Calculated properties

Li2AuP (space group P6_3/mmc, no. 194), +2.4% equibiaxial strain in (0001), other strain components zero by GGA-PBE → density of electronic states g(E) within roughly 0.2 eV on either side of the Fermi level 0.073 states/eV per atom
TaW (space group Cmmm), +2.4% biaxial strain in the (001) plane, other dimensions held by GGA-PBEsol → density of electronic states g(E) within roughly 0.2 eV on either side of the Fermi level 0.755 states/eV per atom, ⟨v_F⟩ 6.318 10⁵ m/s, E_strained − E_unstrained 31.56 meV/atom, mean in-plane normal stress in the tension-positive convention 11.98 GPa
WVSe2Te2, sheet, uniaxial strain ε_xx = +1.5%, x ∥ shortest lattice vector by GGA-PBEsol → density of electronic states g(E) within roughly 0.2 eV on either side of the Fermi level 0.510 states/eV per atom, E_strained − E_unstrained 1.340 meV/atom, uniaxial stress as force per unit width (positive for tension) 0.607 N/m
SnPb7 (space group Pmm2, no. 25), pressure: 2 GPa by r2SCAN meta-GGA → density of electronic states g(E) within roughly 0.2 eV on either side of the Fermi level 0.189 states/eV per atom
TaNbMo2P4 (space group P3m1, no. 156), under +5.4% shear between [1-100] and [0001] by GGA-PBE → density of electronic states g(E) within roughly 0.2 eV on either side of the Fermi level 0.460 states/eV per atom, E_strained − E_unstrained 24.79 meV/atom, shear component of the stress tensor 9.577 GPa
BaLaCu2O6 (space group P4/mmm, no. 123) by AM05 (remark: doubtful) → density of electronic states g(E) within roughly 0.2 eV on either side of the Fermi level 0.423 states/eV per atom
TiTe2, sheet by GGA-PBE → density of electronic states g(E) within roughly 0.2 eV on either side of the Fermi level 0.478 states/eV per atom, average in-plane Young's modulus of the sheet 40.68 N/m
Ge3Si2C (space group P3m1) by GFN1-xTB (tight binding) → density of electronic states g(E) within roughly 0.2 eV on either side of the Fermi level 0.133 states/eV per atom, Hill shear modulus 18.05 GPa, polycrystalline Young's modulus (Hill) 50.62 GPa, stiffness matrix element C11 102.6 GPa, stiffness matrix element C12 91.07 GPa, stiffness matrix element C13 55.33 GPa